C3PbSi2 [P3m1, no. 156] by v2-sregTM -> median of the energy distribution of optical transitions 5.479 eV
P2Rh2SSe [P2_1, no. 4] by r²SCAN -> median of the energy distribution of optical transitions 3.483 eV, mixing enthalpy with respect to P213 RhPSe and P213 RhPS 14.19 meV atom⁻¹
Cu2Ga2S3Se2Zn [Cm, no. 8] by HSE06 -> median of the energy distribution of optical transitions 6.386 eV
wurtzite AlAs [P6_3mc, no. 186] by PBE0 -> median of the energy distribution of optical transitions 5.848 eV
PRhSe [P2_13, no. 198] by AM05 -> median of the energy distribution of optical transitions 3.081 eV
2H-CSi [P6_3mc, no. 186], O_C defect, substituted fraction x = 1/18 by TPSS -> median of the energy distribution of optical transitions 6.334 eV
Ba3OS4Si [R3m, no. 160] by HSE06 -> median of the energy distribution of optical transitions 7.756 eV, mixing enthalpy with respect to P-43m Ba3SiO5 and P-43m Ba3SiS5 -22.82 meV atom⁻¹
Ag2CaGeS4 [I222, no. 23] by r²SCAN -> median of the energy distribution of optical transitions 5.727 eV
TeSe3O8 [Pm] by GW (G0W0 from r2SCAN) -> median of the energy distribution of optical transitions 8.555 eV
Mg4SSe3TeZn [P1, no. 1] by r²SCAN -> median of the energy distribution of optical transitions 6.383 eV, mixing enthalpy with respect to P1 Mg4ZnSSe4 and P1 Mg4ZnSTe4 15.95 meV atom⁻¹
Ba3P2S8 [P-3m1, no. 164] by rSCAN -> median of the energy distribution of optical transitions 6.939 eV
Al4As4CdS [Cm, no. 8] by r2SCAN0 -> median of the energy distribution of optical transitions 6.279 eV